Calculated properties

Within r2SCAN+U, Cu2FeAsO6 [P1] is found to have a Cu rms displacement from equilibrium along a, ⟨u_a²⟩^(1/2), at 298 K of 0.066 Å, an RMS atomic displacement (Cu, b axis, 298 K) of 0.072 Å, an rms vibrational amplitude of copper in the c direction at 298 K of 0.069 Å, a Fe rms displacement from equilibrium along a, ⟨u_a²⟩^(1/2), at 298 K of 0.068 Å, an RMS atomic displacement (Fe, b axis, 298 K) of 0.072 Å and an rms vibrational amplitude of iron in the c direction at 298 K of 0.067 Å.

Within r2SCAN+rVV10, InAlS$_3$ (indium aluminum sulfide) [Cmc2$_1$, orthorhombic] is found to have an In rms displacement from equilibrium along a, ⟨u_a²⟩^(1/2), at 298 K of 0.094 Å, an RMS atomic displacement (In, b axis, 298 K) of 0.149 Å, an rms vibrational amplitude of indium in the c direction at 298 K of 0.086 Å, an Al rms displacement from equilibrium along a, ⟨u_a²⟩^(1/2), at 298 K of 0.102 Å, an RMS atomic displacement (Al, b axis, 298 K) of 0.108 Å and an rms vibrational amplitude of aluminum in the c direction at 298 K of 0.096 Å.

Within r2SCAN+U, Ca$_3$YTi$_4$O$_{12}$ (calcium yttrium titanium oxide) [Pm, monoclinic] is found to have a Ca rms displacement from equilibrium along a, ⟨u_a²⟩^(1/2), at 298 K of 0.081 Å, an RMS atomic displacement (Ca, b axis, 298 K) of 0.083 Å, an rms vibrational amplitude of calcium in the c direction at 298 K of 0.080 Å, an Y rms displacement from equilibrium along a, ⟨u_a²⟩^(1/2), at 298 K of 0.072 Å, an RMS atomic displacement (Y, b axis, 298 K) of 0.070 Å and an rms vibrational amplitude of yttrium in the c direction at 298 K of 0.067 Å.

InCrVF$_6$ (indium chromium vanadium fluoride) [P312, trigonal] was studied in r2SCAN+U, where its rms vibrational amplitude of indium in the c direction at 298 K equals 0.175 Å, its u$_{rms}$ of In perpendicular to c at 298 K equals 0.172 Å, its rms vibrational amplitude of chromium in the c direction at 298 K equals 0.139 Å, its u$_{rms}$ of Cr perpendicular to c at 298 K equals 0.103 Å, its rms vibrational amplitude of vanadium in the c direction at 298 K equals 0.143 Å and its u$_{rms}$ of V perpendicular to c at 298 K equals 0.104 Å.

Within r2SCAN+U+rVV10, NH$_4$VO(PO$_4$)·H$_2$O [P2$_1$, monoclinic] is found to have an O rms displacement from equilibrium along a, ⟨u_a²⟩^(1/2), at 298 K of 0.116 Å, an RMS atomic displacement (O, b axis, 298 K) of 0.110 Å and an rms vibrational amplitude of oxygen in the c direction at 298 K of 0.140 Å.

As3 Cd2 P1 Si2 [C2, monoclinic] was studied in r2SCAN meta-GGA, where its Cd rms displacement from equilibrium along a, ⟨u_a²⟩^(1/2), at 298 K equals 0.123 Å, its RMS atomic displacement (Cd, b axis, 298 K) equals 0.114 Å, its rms vibrational amplitude of cadmium in the c direction at 298 K equals 0.115 Å, its Si rms displacement from equilibrium along a, ⟨u_a²⟩^(1/2), at 298 K equals 0.085 Å, its RMS atomic displacement (Si, b axis, 298 K) equals 0.087 Å and its rms vibrational amplitude of silicon in the c direction at 298 K equals 0.087 Å.

Li$_2$MnSnS$_4$ (lithium manganese tin sulfide) [Pc, monoclinic] was studied in r2SCAN meta-GGA, where its Sn rms displacement from equilibrium along a, ⟨u_a²⟩^(1/2), at 298 K equals 0.105 Å, its RMS atomic displacement (Sn, b axis, 298 K) equals 0.105 Å, its rms vibrational amplitude of tin in the c direction at 298 K equals 0.108 Å, its S rms displacement from equilibrium along a, ⟨u_a²⟩^(1/2), at 298 K equals 0.117 Å, its RMS atomic displacement (S, b axis, 298 K) equals 0.119 Å and its rms vibrational amplitude of sulfur in the c direction at 298 K equals 0.118 Å.

Within r2SCAN+U, CoCrV$_4$O$_{12}$ (cobalt chromium vanadium oxide) [P1, triclinic] is found to have a V rms displacement from equilibrium along a, ⟨u_a²⟩^(1/2), at 298 K of 0.083 Å, an RMS atomic displacement (V, b axis, 298 K) of 0.091 Å, an rms vibrational amplitude of vanadium in the c direction at 298 K of 0.090 Å, an O rms displacement from equilibrium along a, ⟨u_a²⟩^(1/2), at 298 K of 0.113 Å, an RMS atomic displacement (O, b axis, 298 K) of 0.117 Å and an rms vibrational amplitude of oxygen in the c direction at 298 K of 0.116 Å.

Within r2SCAN meta-GGA, O24 P6 Ta3 Te1 [R3, rhombohedral] is found to have an rms vibrational amplitude of oxygen in the c direction at 298 K of 0.131 Å and a u$_{rms}$ of O perpendicular to c at 298 K of 0.127 Å.

O10 P2 Ti2 Zn1 [Fdd2, orthorhombic] was studied in r2SCAN meta-GGA, where its P rms displacement from equilibrium along a, ⟨u_a²⟩^(1/2), at 298 K equals 0.077 Å, its RMS atomic displacement (P, b axis, 298 K) equals 0.080 Å, its rms vibrational amplitude of phosphorus in the c direction at 298 K equals 0.076 Å, its O rms displacement from equilibrium along a, ⟨u_a²⟩^(1/2), at 298 K equals 0.097 Å, its RMS atomic displacement (O, b axis, 298 K) equals 0.116 Å and its rms vibrational amplitude of oxygen in the c direction at 298 K equals 0.107 Å.

Within r2SCAN meta-GGA, Sc$_4$Ti$_3$O$_{12}$ (scandium titanium oxide) [P1, triclinic] is found to have an O rms displacement from equilibrium along a, ⟨u_a²⟩^(1/2), at 298 K of 0.075 Å, an RMS atomic displacement (O, b axis, 298 K) of 0.078 Å and an rms vibrational amplitude of oxygen in the c direction at 298 K of 0.078 Å.

Ge1 O1 Se1 [P2$_1$/c, monoclinic] was studied in r2SCAN+rVV10, where its Se rms displacement from equilibrium along a, ⟨u_a²⟩^(1/2), at 298 K equals 0.136 Å, its RMS atomic displacement (Se, b axis, 298 K) equals 0.196 Å and its rms vibrational amplitude of selenium in the c direction at 298 K equals 0.105 Å.

Within r2SCAN meta-GGA, ZnGa4As4S [R3m] is found to have an rms vibrational amplitude of sulfur in the c direction at 298 K of 0.086 Å and a u$_{rms}$ of S perpendicular to c at 298 K of 0.093 Å.

Within r2SCAN meta-GGA, B3 O6 Sb1 [C2, monoclinic] is found to have an O rms displacement from equilibrium along a, ⟨u_a²⟩^(1/2), at 298 K of 0.089 Å, an RMS atomic displacement (O, b axis, 298 K) of 0.115 Å and an rms vibrational amplitude of oxygen in the c direction at 298 K of 0.080 Å.

Within r2SCAN meta-GGA, Cu2HgGeSe2S2 [C2] is found to have a Cu rms displacement from equilibrium along a, ⟨u_a²⟩^(1/2), at 298 K of 0.134 Å, an RMS atomic displacement (Cu, b axis, 298 K) of 0.131 Å, an rms vibrational amplitude of copper in the c direction at 298 K of 0.132 Å, a Hg rms displacement from equilibrium along a, ⟨u_a²⟩^(1/2), at 298 K of 0.147 Å, an RMS atomic displacement (Hg, b axis, 298 K) of 0.143 Å and an rms vibrational amplitude of mercury in the c direction at 298 K of 0.143 Å.

Within r2SCAN meta-GGA, Ag2 O4 Si1 Zn1 [Pc, monoclinic] is found to have a Si rms displacement from equilibrium along a, ⟨u_a²⟩^(1/2), at 298 K of 0.093 Å, an RMS atomic displacement (Si, b axis, 298 K) of 0.096 Å, an rms vibrational amplitude of silicon in the c direction at 298 K of 0.091 Å, an O rms displacement from equilibrium along a, ⟨u_a²⟩^(1/2), at 298 K of 0.117 Å, an RMS atomic displacement (O, b axis, 298 K) of 0.123 Å and an rms vibrational amplitude of oxygen in the c direction at 298 K of 0.113 Å.

Within r2SCAN+rVV10, As1 B1 F1 H4 N1 O4 [Cc, monoclinic] is found to have a N rms displacement from equilibrium along a, ⟨u_a²⟩^(1/2), at 298 K of 0.126 Å, an RMS atomic displacement (N, b axis, 298 K) of 0.121 Å, an rms vibrational amplitude of nitrogen in the c direction at 298 K of 0.113 Å, a H rms displacement from equilibrium along a, ⟨u_a²⟩^(1/2), at 298 K of 0.193 Å, an RMS atomic displacement (H, b axis, 298 K) of 0.182 Å and an rms vibrational amplitude of hydrogen in the c direction at 298 K of 0.182 Å.

Within r2SCAN+rVV10, MgHgSe$_2$ (magnesium mercury selenide) [Cm, monoclinic] is found to have a Mg rms displacement from equilibrium along a, ⟨u_a²⟩^(1/2), at 298 K of 0.134 Å, an RMS atomic displacement (Mg, b axis, 298 K) of 0.120 Å, an rms vibrational amplitude of magnesium in the c direction at 298 K of 0.136 Å, a Hg rms displacement from equilibrium along a, ⟨u_a²⟩^(1/2), at 298 K of 0.151 Å, an RMS atomic displacement (Hg, b axis, 298 K) of 0.185 Å and an rms vibrational amplitude of mercury in the c direction at 298 K of 0.158 Å.

Na$_5$TlF$_8$ (sodium thallium fluoride) [I$\bar{4}$, tetragonal] was studied in r2SCAN meta-GGA, where its rms vibrational amplitude of sodium in the c direction at 298 K equals 0.127 Å, its u$_{rms}$ of Na perpendicular to c at 298 K equals 0.141 Å, its rms vibrational amplitude of thallium in the c direction at 298 K equals 0.095 Å, its u$_{rms}$ of Tl perpendicular to c at 298 K equals 0.087 Å, its rms vibrational amplitude of fluorine in the c direction at 298 K equals 0.118 Å and its u$_{rms}$ of F perpendicular to c at 298 K equals 0.119 Å.

Within r2SCAN+rVV10, Cd1 Hg2 Se1 Te2 [Cmc2$_1$, orthorhombic] is found to have a Te rms displacement from equilibrium along a, ⟨u_a²⟩^(1/2), at 298 K of 0.151 Å, an RMS atomic displacement (Te, b axis, 298 K) of 0.157 Å, an rms vibrational amplitude of tellurium in the c direction at 298 K of 0.156 Å, a Se rms displacement from equilibrium along a, ⟨u_a²⟩^(1/2), at 298 K of 0.154 Å, an RMS atomic displacement (Se, b axis, 298 K) of 0.141 Å and an rms vibrational amplitude of selenium in the c direction at 298 K of 0.135 Å.

Within r2SCAN meta-GGA, monosodium phosphoramidate [P6$_3$, hexagonal] is found to have an rms vibrational amplitude of nitrogen in the c direction at 298 K of 0.098 Å, a u$_{rms}$ of N perpendicular to c at 298 K of 0.097 Å, an rms vibrational amplitude of hydrogen in the c direction at 298 K of 0.149 Å and a u$_{rms}$ of H perpendicular to c at 298 K of 0.150 Å.

HoCrO4 [I4122] was studied in r2SCAN+U, where its rms vibrational amplitude of holmium in the c direction at 298 K equals 0.061 Å, its u$_{rms}$ of Ho perpendicular to c at 298 K equals 0.070 Å, its rms vibrational amplitude of chromium in the c direction at 298 K equals 0.056 Å, its u$_{rms}$ of Cr perpendicular to c at 298 K equals 0.069 Å, its rms vibrational amplitude of oxygen in the c direction at 298 K equals 0.082 Å and its u$_{rms}$ of O perpendicular to c at 298 K equals 0.099 Å.

SrAg2GeSe2S2 [C2] was studied in r2SCAN meta-GGA, where its Ag rms displacement from equilibrium along a, ⟨u_a²⟩^(1/2), at 298 K equals 0.146 Å, its RMS atomic displacement (Ag, b axis, 298 K) equals 0.194 Å, its rms vibrational amplitude of silver in the c direction at 298 K equals 0.140 Å, its Sr rms displacement from equilibrium along a, ⟨u_a²⟩^(1/2), at 298 K equals 0.180 Å, its RMS atomic displacement (Sr, b axis, 298 K) equals 0.114 Å and its rms vibrational amplitude of strontium in the c direction at 298 K equals 0.163 Å.

Cu2 Ga2 Se3 Te1 [C2, monoclinic] was studied in r2SCAN meta-GGA, where its Cu rms displacement from equilibrium along a, ⟨u_a²⟩^(1/2), at 298 K equals 0.123 Å, its RMS atomic displacement (Cu, b axis, 298 K) equals 0.127 Å, its rms vibrational amplitude of copper in the c direction at 298 K equals 0.125 Å, its Ga rms displacement from equilibrium along a, ⟨u_a²⟩^(1/2), at 298 K equals 0.099 Å, its RMS atomic displacement (Ga, b axis, 298 K) equals 0.101 Å and its rms vibrational amplitude of gallium in the c direction at 298 K equals 0.101 Å.